First-principles data

CGeO₈SiSn [Imm2, No. 44] by GGA-PBE (remark: doubtful) -> directionally averaged hole effective mass (harmonic mean) 2.975 m₀